[HSEsol] orthorhombic Br2IMnTl (space group Pnma, No. 62): density ρ = 5.95 g/cm3, energy above the convex hull of competing phases = 16 meV per atom
[r2SCAN] half-Heusler LuPtSb: density ρ = 11.93 g/cm3, energy above the convex hull of competing phases = -215 meV per atom, atomisation energy per atom = 5.50 eV atom⁻¹
[r2SCAN] tetragonal CaLaLi5Te2 (space group P4/nmm, No. 129), non-spin-polarized: density ρ = 3.14 g/cm3, atomisation energy per atom = 2.82 eV atom⁻¹, density of states at the Fermi level = 0.317 per eV per atom
[r2SCAN] tetragonal BrNTi (space group P4/nmm, No. 129): density ρ = 3.64 g/cm3, energy above the convex hull of competing phases = 39 meV per atom, atomisation energy per atom = 5.18 eV atom⁻¹
[r2SCAN+rVV10] Na2MgSiS4 (space group I-42m): density ρ = 2.38 g/cm3, energy above the convex hull of competing phases = 35 meV per atom, atomisation energy per atom = 3.93 eV atom⁻¹
[r2SCAN] orthorhombic NiSY2 (space group Cmcm, No. 63): density ρ = 5.34 g/cm3, energy above the convex hull of competing phases = 9 meV per atom, atomisation energy per atom = 5.28 eV atom⁻¹, density of states at the Fermi level = 0.66 per eV per atom
[r2SCAN] cubic LaPPt (space group P213, No. 198): density ρ = 9.37 g/cm3, energy above the convex hull of competing phases = 74 meV per atom, atomisation energy per atom = 5.81 eV atom⁻¹
[r2SCAN+rVV10] orthorhombic BSc (space group Cmcm, No. 63): density ρ = 3.47 g/cm3, atomisation energy per atom = 5.85 eV atom⁻¹, density of states at the Fermi level = 0.501 per eV per atom
[r2SCAN+rVV10] cubic CoInRuZr (space group F-43m, No. 216): density ρ = 9.49 g/cm3, energy above the convex hull of competing phases = 60 meV per atom, atomisation energy per atom = 5.43 eV atom⁻¹, density of states at the Fermi level = 0.12 per eV per atom
[r2SCAN] bixbyite La2O3: density ρ = 5.88 g/cm3, energy above the convex hull of competing phases = -443 meV per atom, atomisation energy per atom = 6.96 eV atom⁻¹ [measured: density = 5.898 g/cm³ (cubic); La2O3 (P-3m1): cohesive energy = 7.052 eV per atom (heats of formation)]
[r2SCAN] orthorhombic BeC5Y (space group Amm2, No. 38): density ρ = 3.67 g/cm3, energy above the convex hull of competing phases = 259 meV per atom, atomisation energy per atom = 6.55 eV atom⁻¹, density of states at the Fermi level = 0.16 per eV per atom
[r2SCAN+U] Cs2Cu2Mo3O12 (space group P212121): density ρ = 4.49 g/cm3, energy above the convex hull of competing phases = 27 meV per atom